1. bare Ru(0001), reaction PhCOOH → C7H5O2* + H* (by C-H scission; PhCOOH = benzoic acid), 1.01 nm² cell: rev-vdW-DF2//r2SCAN+rVV10 (remark: not checked against measurements) adsorbed-product state energy with respect to the isolated reactants -2.56 eV
2. adsorbate reaction HI* + F* ⟶ HF* + I* on the (111) surface of rhodium: optB88-vdW//rev-vdW-DF2 (remark: not checked against measurements) reaction energy for separately adsorbed reactants and products -1.73 eV